[BEEF-vdW] FeCo4 in R-3m, (0001) slab, 12.0 Å film: net magnetic moment μ = 1.92 μB/atom
[r2SCAN] VRuO3 in P-1, (010) slab, 16.9 Å film (remark: doubtful): surface energy per unit area = 1.72 J m⁻²
[MS-PBEl] TaS2 in Cmcm: average DOS within approximately ±0.4 eV of the Fermi level = 0.616 states/eV per atom
[HSE06] BaCa4Te5 in C2/m, (110) slab, 8.6 Å film: computed smallest direct gap = 2.439 eV
[r2SCAN+rVV10] ScBiFe2O6 in Amm2, neutral O vacancy (next to 1 Fe), 30-atom cell, from the pure elements (remark: not the ground state; doubtful: it includes the strain energy of another functional's geometry): ΔE_f = 3.96 eV
[PBEsol+U] MnHfF6 in R-3, (10-10) slab, 6.7 Å film (remark: doubtful: it includes the strain energy of another functional's geometry): surface energy per unit area = 0.39 J m⁻²
[r2SCAN+SOC] La2Pd4InSi3 in P-4m2, Au substitutional on Pd (site 3 of 3), 1 in 16: average DOS within approximately ±0.4 eV of the Fermi level = 0.522 states/eV per atom
[PBEsol] Cs2GeF2Cl4 in I4/mmm, Al substitutional on Ge, 1 in 4 (remark: doubtful): M_tot per cell = 0.444 μB, maximum site-projected spin moment = 0.045 μB